| compound | system | functional | remark | result |
|---|---|---|---|---|
| amorphous SiO2 with 4.1 OH per nm² | reaction Ru(tmm)(CO)3 → Ru(tmm)(CO)2* + CO (Ru(tmm)(CO)3 = tricarbonyl(trimethylenemethane)ruthenium) at a full inhibitor layer of 2,2,6,6-tetramethyl-3,5-heptanedione (enol) (bound by Hthd + OH* → C11H19O2* + H2O; 1.4 per nm²), less one molecule per cell,, 1.45 nm² cell, gas at 10 Pa | transition-state theory on r2SCAN+rVV10 | not checked against measurements; from a constrained structure, not a true saddle; one patch of a glass that a learned potential made; the constraint may raise the top; the slab has a lower form; with estimated vibrations | log10(A / s⁻¹) for the reaction from the adsorbed state at 250 °C 11.9; log10 k_fwd (k_fwd in s⁻¹, adsorbed reactant) at 250 °C -9.9 |
| amorphous form of Ga2O3 | Ga atom (neighbours O at 1.81, 1.86, 1.89 and 1.90 Å; nearest metal Ga at 2.74 Å; 3.11 Å from the defect) at an O vacancy (charge +1; the missing O was bonded to 3 Ga; nearest metals Ga at 1.7 Å, Ga at 1.8 Å, Ga at 2.1 Å, Ga at 3.1 Å and Ga at 3.1 Å) | LAK on r2SCAN geometries | not checked against measurements; a learned potential made the glass; the isotropic part lacks core polarization; this form is never the stable one in HSE06 | isotropic hyperfine parameter for ⁶⁹Ga 125 MHz; smallest-magnitude principal value of the ⁶⁹Ga hyperfine tensor 121 MHz; ⁶⁹Ga hyperfine tensor eigenvalue of second-largest magnitude 121 MHz; largest-magnitude principal value of the ⁶⁹Ga hyperfine tensor 133 MHz |
| SeI2⁻ formation by electron attachment to gas-phase SeI3 with loss of a neutral iodine atom | - | r2SCAN-D4//ωB97X-D3(BJ) | not checked against measurements | thermochemical threshold at 0 K -1.98 eV |
| amorphous multicomponent oxide with In, Ga and Zn cations in a mole ratio of 1:3:2 | Ga atom (bonded to 5 O at 1.83 to 2.14 Å), sample 7, generated by quenching, no defect introduced | LAK on r2SCAN geometries | such values missed their lab check; a learned potential made the glass | ⁷¹Ga quadrupole coupling C_Q (eQV_zz/h) 22.0 MHz |
| S substituting for Si at the coincidence interface of B20 CoSi(001) with two sheets of graphene | 1 solute per 0.77 nm², 4:15 surface-cell coincidence, twist 15°, graphene strain 0.8% and -3% | rev-vdW-DF2 | not checked against measurements; an idealized interface, with no sites tried inside the graphene; the interface was relaxed in a higher electronic state | E_seg at the most stable segregation site, relative to a substitutional site in bulk CoSi (negative if bound) -2.12 eV |
| otherwise bare Si(001)-(2×1) strained +1.5% in plane | reaction H* + H* → H2(g) (recombinative desorption) at neighbouring atoms of two dimers in one row (Si-H and Si-H), lateral cell area of 2.44 nm² | rev-vdW-DF2//r2SCAN+rVV10 | r2SCAN+rVV10 missed its lab check on barriers; a bare dimer is flat rather than buckled in some state; on this stretched face a flat dimer may be lower | activation barrier 2.01 eV; reverse activation barrier measured from the adsorbed final state 0.12 eV |
| amorphous oxide of In and Ga in the atomic ratio 1:1 | O atom (bonded to 2 In and 2 Ga; 3.09 Å from the defect) at interstitial H (charge -1; as H on metal; nearest metals In at 1.9 Å, In at 2.0 Å, Ga at 2.6 Å, In at 2.9 Å and Ga at 3.4 Å) | HSE06 on r2SCAN geometries | such values missed their lab check; a learned potential made the glass; usually not the lowest form at this charge; includes a lasting rearrangement of the glass | ¹⁷O QCC (C_Q) 2.37 MHz |
| delafossite CoPtO2 | r2SCAN lattice parameters and atomic positions | DFT-r2SCAN | - | Sharvin conductance per unit area through the (0001) plane 0.00876 ×10¹⁵ S/m²; Sharvin conductance per unit area through the (10-10) plane 0.413 ×10¹⁵ S/m²; Sharvin conductance per unit area through the (11-20) plane 0.448 ×10¹⁵ S/m²; Sharvin conductance per unit area through the (10-11) plane 0.409 ×10¹⁵ S/m² |
| Cl diffusion along the coincidence interface of Mo(110) with Ti-terminated TiN(111) | commensurate 14:13 interface supercell, rotated 0.8°, TiN strained 0.2%/-2.7% | DFT-r2SCAN | this method missed its lab check; an idealized interface | activation enthalpy of diffusion in the [-111] direction, including any defect formation enthalpy 2.64 eV; activation enthalpy of diffusion in the [1-12] direction, including any defect formation enthalpy 2.64 eV; change in diffusion activation energy from bulk to boundary (direction of lowest activation energy) -0.43 eV; activation energy in the easiest direction minus the bulk value, plus the segregation energy -2.06 eV |
| bare (-111) surface of the monoclinic polymorph of HfO2 | ordered monolayer of the carboxylic acid C13H23F3O2 (R-COOH → RCOO* + H*, R = 12,12,12-trifluorododecyl, H* on a surface anion), packing density 2.29 molecules/nm², 1 per supercell | rev-vdW-DF2 | not checked against measurements | ΔE_rxn per molecule (vs uncoated surface + gas, negative if favourable) -3.42 eV; ΔE_rxn per unit area (vs uncoated surface + gas, negative if exothermic) -7.8 eV/nm² |
| wurtzite GaN doped with 16.7% In on the cation sites | (0001) film, biaxial strain ε = -1%, one quasi-random cation arrangement in a Ga40In8N48 cell | r2SCAN+rVV10 | - | effective coordination number of gallium 4.0; average bond length of Ga 1.943 angstrom; effective coordination number of indium 4.0; average bond length of In 2.111 angstrom; effective coordination number of nitrogen 3.9; average bond length of N 1.960 angstrom |
| Pca2_1 ZrO2:(Al,Ge) with 12.5% Al and 6.25% Ge on the cation sublattice and 3.12% charge-compensating V_O on the O sublattice | zero stress, single Zr26Al4Ge2O62 SQS, single domain, axis 1 ∥ long axis, axis 3 ∥ P (fluorite reference) | DFT-HSE06 | not checked against measurements; the polar phase is strongly distorted; uncertain, as one strain is very soft | d33 -6.5 pm/V; d31 -12.0 pm/V; d32 -1.0 pm/V; d15 -3.1 pm/V; d24 2.6 pm/V |